SrCaHfSnO₆ [F-43m], Sn-119 Moessbauer spectrometry by r²SCAN -> isomer shift (IS) at the Sn site relative to CaSnO₃ or SnO₂ -0.05 mm/s, Mössbauer quadrupole splitting of tin 0.00 mm/s
V3W3Sn2 [R32], 119Sn Mössbauer spectrum by r²SCAN -> isomer shift (IS) at the Sn site relative to CaSnO₃ or SnO₂ 1.27 mm/s, Mössbauer quadrupole splitting of tin -0.11 mm/s, zz component of the Sn electric-field-gradient tensor in its principal axis system 1.37 ×10²¹ V/m², EFG asymmetry (Sn) 0.00
LaScPt₂Sn₂ [P-3m1], Sn-119 Moessbauer spectrometry by r²SCAN -> isomer shift (IS) at the Sn site relative to CaSnO₃ or SnO₂ 1.63 mm/s, Mössbauer quadrupole splitting of tin -1.08 mm/s, zz component of the Sn electric-field-gradient tensor in its principal axis system 13.0 ×10²¹ V/m², EFG asymmetry (Sn) 0.00
KInSn₂Br₆ [C2/c], Sn-119 Moessbauer spectrometry by r²SCAN+rVV10 -> isomer shift (IS) at the Sn site relative to CaSnO₃ or SnO₂ 3.98 mm/s, Mössbauer quadrupole splitting of tin 0.75 mm/s, zz component of the Sn electric-field-gradient tensor in its principal axis system -8.47 ×10²¹ V/m², EFG asymmetry (Sn) 0.68
Mg₃Ru₂PdSn₃ [P-62m], Sn-119 Moessbauer spectrometry by r²SCAN -> isomer shift (IS) at the Sn site relative to CaSnO₃ or SnO₂ 1.64 mm/s, Mössbauer quadrupole splitting of tin -0.88 mm/s, zz component of the Sn electric-field-gradient tensor in its principal axis system 10.4 ×10²¹ V/m², EFG asymmetry (Sn) 0.29
Ca₂SnBi [P4/mmm], Sn-119 Moessbauer spectrometry by r²SCAN+rVV10 -> isomer shift (IS) at the Sn site relative to CaSnO₃ or SnO₂ 2.30 mm/s, Mössbauer quadrupole splitting of tin 2.01 mm/s, zz component of the Sn electric-field-gradient tensor in its principal axis system -24.3 ×10²¹ V/m², EFG asymmetry (Sn) 0.00
Li₄PdSnO₆ [C2], Sn-119 Moessbauer spectrometry by r²SCAN -> isomer shift (IS) at the Sn site relative to CaSnO₃ or SnO₂ 0.30 mm/s, Mössbauer quadrupole splitting of tin -0.29 mm/s, zz component of the Sn electric-field-gradient tensor in its principal axis system 3.42 ×10²¹ V/m², EFG asymmetry (Sn) 0.32
Ba₂SnS₄ [P2₁/c], Sn-119 Moessbauer spectrometry by r²SCAN+rVV10 -> isomer shift (IS) at the Sn site relative to CaSnO₃ or SnO₂ 1.27 mm/s, Mössbauer quadrupole splitting of tin 0.35 mm/s, zz component of the Sn electric-field-gradient tensor in its principal axis system -4.16 ×10²¹ V/m², EFG asymmetry (Sn) 0.26
Sc₄Ru₂GaSn [R-3m], Sn-119 Moessbauer spectrometry by r²SCAN -> isomer shift (IS) at the Sn site relative to CaSnO₃ or SnO₂ 1.74 mm/s, Mössbauer quadrupole splitting of tin -0.05 mm/s, zz component of the Sn electric-field-gradient tensor in its principal axis system 0.57 ×10²¹ V/m², EFG asymmetry (Sn) 0.00
SrSnSiS₄ [P2₁/m], Sn-119 Moessbauer spectrometry by r²SCAN -> isomer shift (IS) at the Sn site relative to CaSnO₃ or SnO₂ 3.91 mm/s, Mössbauer quadrupole splitting of tin 0.23 mm/s, zz component of the Sn electric-field-gradient tensor in its principal axis system -2.61 ×10²¹ V/m², EFG asymmetry (Sn) 0.66
TiSnSe₃ [P2₁/m], Sn-119 Moessbauer spectrometry by r²SCAN+rVV10 -> isomer shift (IS) at the Sn site relative to CaSnO₃ or SnO₂ 3.20 mm/s, Mössbauer quadrupole splitting of tin -0.68 mm/s, zz component of the Sn electric-field-gradient tensor in its principal axis system 7.36 ×10²¹ V/m², EFG asymmetry (Sn) 0.88
ordered ZnSn₀.₅Ge₀.₅N₂ [Pmn2₁], Sn-119 Moessbauer spectrometry by r²SCAN -> isomer shift (IS) at the Sn site relative to CaSnO₃ or SnO₂ 0.97 mm/s, Mössbauer quadrupole splitting of tin -0.36 mm/s, zz component of the Sn electric-field-gradient tensor in its principal axis system 4.17 ×10²¹ V/m², EFG asymmetry (Sn) 0.46